First-principles data

When Ga<sub>4</sub>AlN<sub>3</sub>As<sub>2</sub> [P1] is calculated with HSE06 hybrid DFT, the ΔH<sub>mix</sub> relative to Al<sub>5</sub>N<sub>3</sub>As<sub>2</sub> (C2) and Ga<sub>5</sub>N<sub>3</sub>As<sub>2</sub> (C2) is -18.18 meV/atom.

We ran DFT (PBEsol) on Fe substituting for Ru (site 1 of 2) in Al<sub>5</sub>RhRu<sub>4</sub> [P4/mmm] (1/16 substitution) and found that its ΔE<sub>sub</sub> is 0.68 eV.

We ran HSE06 hybrid DFT on a neutral Ca vacancy (8-fold site) in PtCa<sub>2</sub>Ge<sub>2</sub> [C2/m] (30-atom simulation cell, with respect to the elemental phases) (remark: doubtful: it includes the strain energy of another functional's geometry) and found that its formation enthalpy is 3.11 eV.

We ran r2SCAN meta-GGA on Ni<sub>3</sub>Ba [R-3m] and found that its E<sub>form</sub> is 0.02 eV per atom.

When the (010) Zn<sub>4</sub>CdS<sub>2</sub>Te<sub>3</sub> surface [Cm] (thickness t = 6.2 Å) is calculated with DFT (PBEsol), the EA is 3.72 eV.

When an atomically thin sheet of V<sub>2</sub>PtTe<sub>6</sub> [C2/m] (2L) is calculated with HISS, the N(E) within ~0.2 eV of E<sub>F</sub> is 0.216 states/eV per atom, the spin polarization around the Fermi energy is 0.64 % and the largest local magnetic moment (spin contribution) is 2.001 μ_B.

When Ge substituting for Al in triiron aluminide (Fe<sub>3</sub>Al) [I4/mmm] (1/8 substitution) is calculated with DFT (PBEsol), the lattice constant a is 3.985 Å, the c-axis length is 11.39 Å, the average distance from the impurity site to the 8 nearest atoms is 2.425 Å and the relative change in volume per atom is -0.143 %.

When a thin film exposing the (100) face of BiMgCa (approximately 9 Å thick, indexed in the ordered unit cell, with La on the outermost Ca sites) is calculated with DFT (PBEsol), the average distance from each atom to its closest neighbor is 3.161 Å, the vertical height h between the lowest and highest atoms is 6.856 Å and the nearest-neighbor distance between a substituted site and the rest of the film is 3.205 Å.

When a thin film exposing the (100) face of AuPd (~9 Å slab cut parallel to {0001} of the hexagonal parent structure, with Hg occupying the outermost Au sites) is calculated with TM (remark: doubtful: the cells may differ in a second way, such as a distortion that only some of them made, so their differences needn't come from the stated change), the N(E) within ~0.2 eV of E<sub>F</sub> is 0.563 states/eV per atom.

We ran DFT (PBEsol) on a neutral La vacancy in SnLaMg [P4/nmm] (24-atom host supercell) and found that its N(E) within ~0.4 eV of E<sub>F</sub> is 0.657 states/eV per atom.

When CoAgCs<sub>2</sub>I<sub>4</sub>Cl<sub>2</sub> [C2/m] is calculated with HSE06 hybrid DFT (remark: doubtful), the m<sub>e</sub>* is 1.54 m_0.

When the (10-10) RhMg<sub>2</sub>Si surface [P6<sub>3</sub>/mmc] (thickness t = 10.8 Å) is calculated with HISS (remark: doubtful: it includes the strain energy of another functional's geometry), the E<sub>surf</sub> is 1.73 J/m².

When Sr substituting for Ca in NiMgCaGe<sub>2</sub> [I-4m2] (1/5 substitution) is calculated with r2SCAN meta-GGA, the lattice constant a is 4.142 Å, the c-axis length is 10.94 Å, the average distance from the impurity site to the 16 nearest atoms is 3.324 Å and the relative change in volume per atom is 1.474 %.

We ran r2SCAN meta-GGA on a neutral Zn vacancy (site 3 of 3) in GaZn<sub>3</sub>ScO<sub>6</sub> [R3m] (33-atom host supercell) and found that its total magnetic moment per cell is 1.998 μ_B and its largest local magnetic moment (spin contribution) is 0.438 μ_B.

We ran r2SCAN meta-GGA on Sn substituting for Fe in ε-FeSi [P213] (6.25% Sn) (remark: doubtful: the moment doesn't fit the electron count, so bands are partly filled on this k-mesh) and found that its total magnetic moment per cell is 10.38 μ_B and its largest local magnetic moment (spin contribution) is 1.209 μ_B.

When SnSeO<sub>5</sub> [C2/c] is calculated with MACE-MPA-0 (machine-learned potential), the B<sub>0</sub> is 52 GPa.

We ran vdW-DF2 on Ag substituting for Ni in MnPdNiAu [I-4m2] (1 in 8) (remark: doubtful) and found that its total magnetic moment per cell is 0.333 μ_B.

When neutral antisite Fe on the Ni sublattice (site 6 of 9) in Ni<sub>9</sub>PdCo<sub>3</sub>Fe<sub>3</sub> [Pm] (32-atom host supercell) is calculated with HSE06 hybrid DFT, the N(E) within ~0.4 eV of E<sub>F</sub> is 0.285 states/eV per atom, the spin polarization around the Fermi energy is -31.56 %, the total magnetic moment per cell is 47.4 μ_B and the largest local magnetic moment (spin contribution) is 3.398 μ_B.

We ran r2SCAN+rVV10 on the (100) YLa<sub>2</sub>Mg surface [I-4m2] (thickness t = 12.3 Å) (remark: doubtful: it includes the strain energy of another functional's geometry) and found that its E<sub>surf</sub> is 0.91 J/m².

We ran r2SCAN meta-GGA on Ni<sub>5</sub>Pt<sub>3</sub>Ge<sub>3</sub>Si<sub>5</sub> [Cm] and found that its lattice constant a is 10.67 Å, its lattice parameter b is 6.977 Å and its c-axis length is 7.918 Å.

When an atomically thin sheet of tungsten dioxydifluoride (WO<sub>2</sub>F<sub>2</sub>) [Cc] (2L) is calculated with DFT-LDA, the EA is 6.82 eV.

When a neutral Zr vacancy in Zn<sub>4</sub>TiZr [F-43m] (24-atom host supercell) is calculated with r2SCAN meta-GGA, the N(E) within ~0.4 eV of E<sub>F</sub> is 0.498 states/eV per atom, the spin polarization around the Fermi energy is 0.02 % and the largest local magnetic moment (spin contribution) is 1.337 μ_B.

When the (100) CdBeSe<sub>2</sub> surface [Pna2<sub>1</sub>] (thickness t = 13.5 Å) is calculated with TASK, the EA is 2.82 eV.

We ran DFT (PBEsol) on the (001) face of neodymium orthoarsenate (NdAsO<sub>4</sub>) [I4<sub>1</sub>/a] (thickness t = 5.7 Å) and found that its largest local magnetic moment (spin contribution) is 2.889 μ_B.

When In substituting for Mg in Mg2TiSn [P4/mmm] (1 in 16) is calculated with HSE12, the N(E) within ~0.4 eV of E<sub>F</sub> is 0.370 states/eV per atom.

When the (001) B19 PtV surface (thickness t = 4.7 Å) is calculated with DFT (PBEsol), the E<sub>surf</sub> is 2.26 J/m².

When Al<sub>3</sub>Rh<sub>2</sub>Nb [P4/mmm] is calculated with r2SCAN+SOC, the N(E) within ~0.4 eV of E<sub>F</sub> is 0.353 states/eV per atom.

We ran HSE06 hybrid DFT on Zr substituting for Sr in Zn<sub>3</sub>Pt<sub>2</sub>Sr [P6/mmm] (1/6 substitution) and found that its ΔE<sub>sub</sub> is 0.44 eV.

We ran HSE06+SOC on Pd substituting for Ir in IrBaCsH<sub>6</sub> [F-43m] (1/8 substitution) and found that its calculated largest energy gap near the Fermi level is 2.717 eV, its total magnetic moment per cell is 0.996 μ_B, its largest local magnetic moment (spin contribution) is 0.192 μ_B and its largest orbital moment magnitude on any atom is 0.033 μ_B.

We ran DFT (PBEsol) on Ba3NF3 [P21/m] and found that its calculated direct band gap is 1.596 eV.

We ran DFT (PBEsol) on the (110) ZnAuLaCa surface [F-43m] (thickness t = 5.2 Å) and found that its N(E) within ~0.2 eV of E<sub>F</sub> is 0.956 states/eV per atom.

When Ge<sub>4</sub>Si<sub>11</sub>C [Cm] is calculated with HISS, the N(E) within ~0.4 eV of E<sub>F</sub> is 0.007 states/eV per atom.